DFT results

At the PET-OMAD-S (machine-learned potential) level, Tl3AsSeS2 (Cm) (remark: doubtful: the cell and its end members may not have kept one structure) shows a mixing energy relative to Tl3AsSe3 and Tl3AsS3 in the R3m structure of -1.118 meV per atom.